Computed values

[ωB97M-V//ωB97X-D3(BJ)] the reactant complex of the gas-phase protolysis TaBr5 + HN(CH3)2 → Ta(N(CH3)2)Br4 + HBr, singlet (remark: not checked against measurements): H_rel (298 K, separated reactants as zero) = -127.0 kJ/mol
[transition-state theory with Eckart tunneling on PBE0-D3(BJ)//ωB97X-D3(BJ) (ωB97X-V for some structures)] gas-phase protolysis Ru(Me-amd)2(CO)2 + HN(CH3)2 → Ru(N(CH3)2)(Me-amd)(CO)2 + HMe-amd, HMe-amd: N,N'-dimethylacetamidine, Me-amd: N,N'-dimethylacetamidinate (remark: the same calculation in ωB97M-V missed its lab check on rates; in ωB97M-V at 300 °C it's limited by the products' separation, so only an upper bound; overstated, as the saddle lies below the reactants): log10 rate constant (cm3 molecule-1 s-1, 100 °C, high-P limit) = -23.5, log10 rate constant (cm3 molecule-1 s-1, 200 °C, high-P limit) = -20.1, log10 rate constant (cm3 molecule-1 s-1, 300 °C, high-P limit) = -17.9, log10 rate constant (cm3 molecule-1 s-1, 400 °C, high-P limit) = -16.3
[rev-vdW-DF2 on r2SCAN+rVV10 geometries] organosilicate glass (SiCOH) with CH2 as a quarter of its bridges (modelled as Si32C16O48H32), reaction Si-O + CH3OH → Si-OCH3 + H-O of one molecule with one Si-O bond, at one 1.63 Å bond picked for a low transition state, with the attacked Si bonded to 4 O, and the leaving O to 2 Si at an angle of 134° to the bond (remark: the same calculation in r2SCAN+rVV10 missed its lab check on reaction energies; the glass is a bond-switching model): reaction energy relative to the gas-phase molecule and the pristine glass (negative = exothermic) = -0.13 eV
[rev-vdW-DF2] adsorbate-free rutile-type SnO₂(110), ordered monolayer of the phosphonic acid C12H11O3P (R-PO(OH)2 → RPO3H* + H*, R = biphenyl-4-yl, H* on a surface anion), 2-molecule cell, 4.66 molecules/nm² (remark: this kind of calculation missed its lab check; sensitive to the slab's thickness; such changes were mostly too negative; not every molecule is bonded to the surface; protons moved, so the layer isn't quite the equation's product): vacuum level shift ΔE_vac on coating, excluding band bending = -2.57 eV
[HSE06 on r2SCAN geometries] V-doped ZnO (P63mc, 2.78% of Zn sites substituted, 1.2×10²¹ cm⁻³), regularly spaced neutral dopants, constrained to the pristine r2SCAN cell, no SO coupling (remark: not checked against measurements): Fermi energy measured from the bottom of the conduction band for rigid filling of the undoped host bands with as many electrons = 1.175 eV, g(E_F) of the undoped host in the rigid-band model at equal electron concentration = 1.9e+21 per eV per cm³
[harmonic transition-state theory on optB88-vdW//rev-vdW-DF2] surface reaction MoBr₄(a) → MoBr₃(a) + Br(a) on the Si termination of tetragonal MoSi₂(112) in the presence of 6.5 preadsorbed Br atoms per nm², in-plane cell area 1.24 nm² (remark: the same calculation in rev-vdW-DF2 missed its lab check on clean surfaces' barriers; the surface itself rearranges; the layer has a lower arrangement that the search missed; the saddle has no imaginary mode on a rigid slab; the layer rearranges into a higher form than its reference, and a lower one may exist; getting through the layer probably has a higher barrier; may be too fast, as any rise to the separated fragments isn't counted): decadic logarithm of the forward rate coefficient in s⁻¹ at 200 °C = -8.6, decadic logarithm of the forward rate coefficient in s⁻¹ at 300 °C = -5.3, decadic logarithm of the forward rate coefficient in s⁻¹ at 400 °C = -3.0
[HSE06-D3(BJ)//r2SCAN+rVV10 with a ωB97M-V cluster correction] Ge(100)-(2×1):H with one H on each dimer atom, etch step H(g) → H (on its neighbour Ge), with the surface's Ge-Ge parted (the first reaction of H• near the Ge-Ge back bond of (*Ge)2(*GeH)GeH), surface area of 1.28 nm² per cell (remark: not checked against measurements): reaction energy from the separated reactants to the product = -1.01 eV
[rev-vdW-DF2] bare (0001) surface of θ-TaN ending in an Ta layer, ordered monolayer of the amine C8H19N (R-NH2 → RNH2*, R = octyl), 2-molecule cell, 3.84 molecules/nm² (remark: this kind of calculation missed its lab check; such changes were mostly too negative): work function shift relative to the uncoated surface = -2.55 eV
[r2SCAN+rVV10//rev-vdW-DF2] SiHCl₃* → SiHCl₂* + Cl* on NbSi₂(101̄2), Si-terminated, 3.9 N(CH₃)₂ nm⁻² precoverage, in-plane cell area 1.53 nm² (remark: the same calculation in rev-vdW-DF2 missed its lab check on clean surfaces' barriers; the surface itself rearranges; the layer rearranges into a higher form than its reference, and a lower one may exist; the barrier may be too low, as DFT didn't follow the whole path): reverse E_a relative to isolated adsorbed products = 1.75 eV
[ωB97X-D3(BJ)] initial complex formed between Ta(CH₃)₃Cl₂ and HCl in the gas phase before protolytic cleavage to Ta(CH₃)₂Cl₃ and CH₄, spin multiplicity 1: tantalum–carbon distance for the bond that the reaction cleaves = 2.14 angstrom, Mayer bond order (MBO) of the Ta–C bond cleaved during the reaction = 1.12, hydrogen–chlorine distance for the bond that the reaction cleaves = 1.29 angstrom, Mayer bond order (MBO) of the H–Cl bond cleaved during the reaction = 0.95, Ta–Cl distance (bond formed in the reaction) = 4.01 angstrom, MBO(Ta–Cl) for the bond formed during the reaction = 0.06
[r2SCAN+rVV10] amorphous As2Se3, reaction Se-Se + H2 → Se-H + H-Se of one molecule with one Se-Se bond, at one 2.36 Å bond picked as typical, with the attacked Se bonded to 1 Se and 1 As, and the leaving Se to 1 Se and 1 As at an angle of 108° to the bond, in the product (remark: a learned potential made the glass): net Bader charge of the selenium atom under attack = -0.11 e, QTAIM charge of the leaving Se atom = -0.15 e, QTAIM charge of the molecule's attacking H atom = -0.04 e, Bader charge of the transferred hydrogen = -0.04 e
[rev-vdW-DF2] Co(EtCp)2 adsorbed on Si-terminated CoSi2(111) precovered with 4.0 CH3 per nm², in-plane cell area 1.49 nm² (remark: includes a transfer of charge that depends on the cell, and is probably overstated): longest intra-adsorbate C-C bond length = 1.53 angstrom, d_max(Co-C) within the adsorbate = 2.07 angstrom